- InGaZnO4 quenched into the amorphous state at 270 K ps⁻¹, Zn atom (bonded to 4 O; to 5 O without the defect; 3.91 Å from the defect) at an O vacancy (charge 0; the missing O was bonded to 2 In and 1 Ga; nearest metals Ga at 1.6 Å, In at 1.7 Å, In at 2.5 Å, In at 3.5 Å and In at 3.5 Å): r2SCAN (remark: not checked against measurements; a learned potential made the glass; with the core hole its sign may differ) initial-state Zn 1s core-level binding energy shift relative to the Zn average in the defect-free film 0.22 eV, initial-state zinc 1s core-electron binding energy minus that of the same atom without the defect -0.04 eV